{"formula": "monoclinic TaHfW₂N₄", "sg": "Cm, monoclinic", "xc": "WC", "remark": "doubtful: it includes the strain energy of another functional's geometry", "relative energy vs. the Pmm2 ordering with 44% heteroatomic pairs [meV/atom]": -2.984}